Calculations on CoPtPd2Si4 [Pm] with MACE-MPA-0 (machine-learned potential) yield a ΔEf of -0.6 eV atom⁻¹.
With r²SCAN, we obtain for HfCdGa2 [P4/mmm] a bulk modulus of 107 GPa.
With r²SCAN, we obtain for K2MgCoH6 [P-3m1] an electronic density of states near the Fermi level (within about 0.2 eV) of 0.298 states/eV per atom, a Hill-averaged shear modulus GH of 16.30 GPa, a VRH-averaged elastic modulus E of 39.71 GPa, a c11 of 39.08 GPa, a c12 of 13.37 GPa and a c13 of 1.21 GPa.
Calculations on Mg2HgZnS4 [R3m] (R3m order with 30% unlike pairs) with PBEsol yield a ΔEf of -0.9 eV atom⁻¹.
Calculations on LuNiSi2 [Cmcm] with PBEsol yield a ΔEf of -0.7 eV atom⁻¹.
With MACE-MPA-0 (machine-learned potential), we obtain for Ti6RhPd [Pm-3] a polycrystalline longitudinal sound velocity of 5.408 km/s, a transverse sound velocity vt of the polycrystalline aggregate of 2.307 km/s and a Debye temperature (elastic) of 309.3 K.
With r2SCAN+D3(BJ), we obtain for NbPt4Se8Te2 [P3m1] (P = 2 GPa) an electronic density of states near the Fermi level (within about 0.4 eV) of 0.331 states/eV per atom.
Calculations on Co4CuPt3 [Cm] with r²SCAN yield a calculated electronic band gap of 0.0 eV.
With LDA, we obtain for TiCo2PtAl2 [Amm2] an electronic density of states near the Fermi level (within about 0.2 eV) of 0.807 states/eV per atom, a spin polarisation in the vicinity of the Fermi level of -11.84 % and a highest spin moment of any atom of 0.318 Bohr magnetons.
With HSE06+D3(BJ), we obtain for C4H9NO4Se [Pc] (+1.6% biaxial strain in the (001) plane, other dimensions held) a calculated lowest direct bandgap of 5.316 eV and an orientationally averaged effective hole mass (harmonic average) of 2.504 m0.
With PBEsol+DMFT, we obtain for CoPt4Cu3 [I4/mmm] a long-time d-shell moment in the paramagnet (maximum over sites) of 1.727 Bohr magnetons and a largest equal-time local magnetic moment of any d shell of 1.957 Bohr magnetons.
Calculations on NbRu5Al4 [P4/mmm] (P = 3 GPa) with MS-B86bl yield an electronic density of states near the Fermi level (within about 0.2 eV) of 0.594 states/eV per atom.